Computed values

MnTeBr (Pmmn) by r²SCAN+rVV10 → magnetic moment 1.35 μB/atom
Rb3TiF8 (#63) by r²SCAN → magnetic moment 0.08 μB/atom
Bi3IrO7 (#63) by r²SCAN → magnetic moment 0.07 μB/atom
Ra2YbBiO6 (Fm-3m) by r²SCAN → magnetic moment 0.00 μB/atom